Sr₂Au₄ZnAl₃ in #21, point defect Ag_Au (site 1 of 3), substitution level 1/12 / PBEsol / substitutional energy: 0.75 eV
PtSSe in #8 / BEEF-vdW / calculated Eg: 0.53 eV
HfSi2 in C2/c, Co substituting for Si (next to 4 Hf and 4 Si), 1 in 20 / PBEsol / DOS within ~0.4 eV of EF: 0.323 states/eV per atom
chalcopyrite-type CuPN₂, point defect F_N, substitution level 1/16 / PBEsol / calculated largest energy gap near the Fermi level: 1.317 eV / calculated energy gap between occupied and unoccupied states: 1.317 eV